Simulation summary

Within DD-r²SCAN, substitutional Ni on the In site in c-In2O3 (6-fold O-coordinated In site, mean distance 2.18 Å, total magnetic moment 1 μB for q = 0 and 2 μB for q = -1) is found to have a trap level Et − Ev (-1/0) of 1.60 eV and a trap depth Ec − Et (-1/0) of 1.92 eV.
Within r²SCAN with HSE06 band edges, a Si interstitial defect in alpha-Al2O3 (remark: a lower state may be missing; an unsure finite-size correction; the host's gap may be too narrow) is found to have a trap level Et − Ev (+3/+4) of 4.00 eV, a trap depth Ec − Et (+3/+4) of 4.11 eV, a trap level Et − Ev (+2/+3) of 4.67 eV and a trap depth Ec − Et (+2/+3) of 3.44 eV.
Substitutional F on the C site in 4H-SiC (global-minimum configuration found for each charge state) was studied in hybrid DFT (HSE06) (remark: not checked against measurements), where its trap level Et − Ev (0/+1) equals 2.89 eV, its dε(+1/0)/dP, referenced to the VBM equals 10 meV/GPa and its pressure coefficient of EC − ε(+1/0) equals -8 meV/GPa.
Within DD-r²SCAN, substitutional F on the O site in o-HfO2 (Pca2_1, no. 29) (3-fold Hf-coordinated O site, mean distance 2.10 Å, total magnetic moment 0 μB for q = +1 and 1 μB for q = 0) (remark: one charge is never the lowest (negative U); the host itself traps this carrier about as well) is found to have a trap level Et − Ev (0/+1) of 6.10 eV and a trap depth Ec − Et (0/+1) of 0.77 eV.
Within DD-RSH-CAM, interstitial Cr in 2H-WS2 (P63/mmc) (remark: a lower state may be missing; a less sure level; may be too deep; less sure for a partly filled d or f shell; this method missed its lab check) is found to have a trap level Et − Ev (0/+1) of 1.50 eV and a trap depth Ec − Et (0/+1) of 0.12 eV.
Within hybrid DFT (HSE06), interstitial O in amorphous InGaZnO4 (at a site where it rests at charge 0 as a peroxide ion, with O bonded to Ga at 1.91 Å, Ga at 2.08 Å, and O bonded to Zn at 2.00 Å, In at 2.17 Å) (remark: a learned potential made the glass; not checked against measurements, and a related check on crystals missed; one site in one model; includes a lasting rearrangement of the glass) is found to have a trap level Et − Ev (-2/0) of 1.38 eV.
Within G0W0 from r²SCAN + r²SCAN relaxation energies, substitutional Mo on the Y site in cubic Y2O3 (Ia-3, no. 206) (at the 8a Wyckoff position with 6 O nearest neighbours, average distance 2.28 Å) (remark: less sure for a partly filled d or f shell; the host's gap may be too narrow; not converged with the cell's size; not checked against measurements) is found to have a trap level Et − Ev (+2/+3) of 2.13 eV.
Within r²SCAN+rVV10, S_Ge point defect in unsupported puckered 2D GeS (remark: the same atoms are lower as another defect; such values missed their lab check) is found to have a trap level Et − Ev (0/+1) of -0.12 eV, a trap depth Ec − Et (0/+1) of 2.10 eV and a vacuum-aligned ε(+1/0) of -5.46 eV.
A pair made of substitutional B on the Mg site and the Mg vacancy in rock-salt MgO (global-minimum configuration found for each charge state) was studied in DD-r²SCAN (remark: not checked against measurements), where its trap level Et − Ev (-1/0) equals 1.76 eV, its dε(0/-1)/dP, referenced to the VBM equals 1 meV/GPa and its pressure coefficient of EC − ε(0/-1) equals 63 meV/GPa.
Within DFT (r2SCAN), W on Hf's site in HfZrO4 (Pc) (net spin 3 μB at charge -1 and 2 μB at charge -2) (remark: one charge is never the lowest (negative U); this method missed its lab check) is found to have a trap level Et − Ev (-2/-1) of 4.16 eV and a trap depth Ec − Et (-2/-1) of 0.31 eV.
Within hybrid DFT (HSE06), substitutional Re on the Sc site in ordered Sc0.125Al0.875N (Cm, no. 8) (ordered alloy) (remark: spin-orbit coupling matters here, and is left out; less sure for a partly filled d or f shell; the host's gap may be too narrow) is found to have a trap level Et − Ev (-1/0) of 4.47 eV, a trap depth Ec − Et (-1/0) of 0.90 eV, a trap level Et − Ev (-2/-1) of 4.80 eV and a trap depth Ec − Et (-2/-1) of 0.57 eV.
Within hybrid DFT (HSE06), a Na interstitial defect in Pb2ZrTiO6 (R3m, no. 160) (remark: a lower state may be missing; the host's gap is unsure; this method missed its lab check) is found to have a trap level Et − Ev (0/+1) of 3.09 eV and a trap depth Ec − Et (0/+1) of 0.83 eV.
Within DFT (r2SCAN), an extra Mo atom in amorphous TiO2 (mean over cells' lowest sites) (remark: not checked against measurements; a learned potential made the glass; charge or spin leaves the guest in some cells) is found to have a trap level Et − Ev (+4/+5) of 2.22 eV and a trap level Et − Ev (+3/+4) of 2.42 eV.
A pair made of a H interstitial defect and interstitial O in alpha-quartz SiO2 (P3_221, no. 154) (overall spin moment 0 μB when the defect charge is +1, 1 μB when it is 0, metastable arrangement when it is 0) was studied in DD-r²SCAN, where its trap level Et − Ev (0/+1) equals 3.63 eV and its trap depth Ec − Et (0/+1) equals 6.95 eV.
Within HISS, substitutional Re on the Zr site in baddeleyite (ZrO2) (overall spin moment 0 μB when the defect charge is -3, 1 μB when it is -4, metastable arrangement when it is -3) (remark: one charge is never the lowest (negative U); a lower electronic state was found; this method missed its lab check) is found to have a trap level Et − Ev (-4/-3) of 4.84 eV and a trap depth Ec − Et (-4/-3) of 1.29 eV.
Within HSE06 + a hydrogenic model with r²SCAN's band mass, interstitial Mg in zinc-blende ZnSe (F-43m) (remark: a lower state may be missing; the host's gap may be too narrow; this method missed its lab check) is found to have a trap level Et − Ev (+1/+2) of 2.34 eV, a trap depth Ec − Et (+1/+2) of 0.08 eV, a trap level Et − Ev (0/+1) of 2.40 eV and a trap depth Ec − Et (0/+1) of 0.02 eV.
Cr on Al's site in wurtzite AlN (P63mc) was studied in r²SCAN with HSE06 band edges (remark: less sure for a partly filled d or f shell; the host's gap may be too narrow; this method missed its lab check), where its trap level Et − Ev (+1/+2) equals 0.63 eV, its trap depth Ec − Et (+1/+2) equals 4.97 eV, its trap level Et − Ev (0/+1) equals 2.87 eV, its trap depth Ec − Et (0/+1) equals 2.72 eV, its trap level Et − Ev (-1/0) equals 3.91 eV and its trap depth Ec − Et (-1/0) equals 1.68 eV.
Substitutional Ta on the Si site in zinc-blende Ge0.5Si0.5 was studied in G0W0 from r²SCAN + r²SCAN relaxation energies (remark: spin-orbit coupling matters here, and is left out; less sure for a partly filled d or f shell; not converged with the cell's size; not checked against measurements), where its trap level Et − Ev (-1/0) equals 0.92 eV.
Substitutional S on the O site in B-Ta2O5 (C2/c, no. 15) (site 4e (2 × Ta, mean bond length 1.91 Å)) was studied in hybrid DFT (HSE06) (remark: the host's gap is unsure), where its trap level Et − Ev (-1/0) equals 4.60 eV and its trap depth Ec − Et (-1/0) equals 0.16 eV.
Within r²SCAN with HSE06 band edges, Ge on Ba's site in rhombohedral BaTiO3 (R3m) (remark: the host's gap is unsure) is found to have a trap level Et − Ev (0/+2) of 1.72 eV and a trap depth Ec − Et (0/+2) of 2.24 eV.
A Si interstitial defect in ordered Ga0.125Al0.875N (Cm, no. 8) (ordered alloy) was studied in G0W0 from r²SCAN + r²SCAN relaxation energies (remark: a lower state may be missing; the host's gap may be too narrow; not converged with the cell's size; not checked against measurements), where its trap level Et − Ev (-1/0) equals 4.61 eV and its trap level Et − Ev (-2/-1) equals 4.84 eV.
Se-substitutional Te in freestanding ML GaSe was studied in hybrid DFT (HSE06) (remark: the defect holds the carrier little better than the perfect sheet does; such values missed their lab check), where its trap level Et − Ev (0/+1) equals -0.27 eV, its trap depth Ec − Et (0/+1) equals 3.12 eV and its vacuum-aligned ε(+1/0) equals -6.58 eV.
an extra Tl atom in hydrogenated amorphous silicon nitride (SiN:H) with 20% H (mean over cells' lowest sites) was studied in r²SCAN+rVV10 on r²SCAN geometries (remark: not checked against measurements; the glass is a bond-switching model; the guest binds to a flaw of the glass in some cells), where its trap level Et − Ev (+1/+3) equals 0.39 eV and its trap level Et − Ev (0/+1) equals 2.84 eV.
Within hybrid DFT (HSE06), Ag_ad on free-standing ML 2H-MoSe2 (remark: the defect holds the carrier little better than the perfect sheet does; such values missed their lab check) is found to have a trap level Et − Ev (-1/0) of 2.11 eV, a trap depth Ec − Et (-1/0) of -0.14 eV and a vacuum-aligned ε(0/-1) of -3.61 eV.